According to DFT (r2SCAN), Al₆Li₅H₄ (R3̄m) has an E_f of -0.24 eV/atom.
At the DFT (r2SCAN) level, dysprosium aluminate (P6₃/mmc) shows an E_f of -3.55 eV/atom. In experiments on DyAlO3 (perovskite, Pnma), the formation enthalpy is -1794.6 kJ/mol (298 K).
According to DFT (r2SCAN), Be₄PdNi₃ (Im3̄m) has an E_f of -0.45 eV/atom.
According to r2SCAN+D4, 3R-molybdenum diselenide has an E_f of -0.76 eV/atom. When MoSe2 (P63/mmc) is measured, the formation enthalpy is -234.4 kJ/mol (298 K, fluorine combustion calorimetry).